formula & method & remark & log10 of the reverse reaction rate per site in s⁻¹ at unit coverages and 300 °C \\
\hline
elementary step SiH$_2$Cl* + * → SiHCl* + H* on Rh(211) & harmonic transition-state theory on optB88-vdW//rev-vdW-DF2 & the same calculation in rev-vdW-DF2 missed its lab check on barriers & 10.0 \\